## Ba2SrCaTe4 (space group P2/m)
DFT (PBEsol) results
wavenumber of the lowest-lying optical phonon at the Brillouin zone centre (negative if imaginary): 43.55 1/cm

## Ti₂Fe₂In (space group P4/mbm)
PET-OMat-S (machine-learned potential) results
wavenumber of the lowest-lying optical phonon at the Brillouin zone centre (negative if imaginary): 96.14 1/cm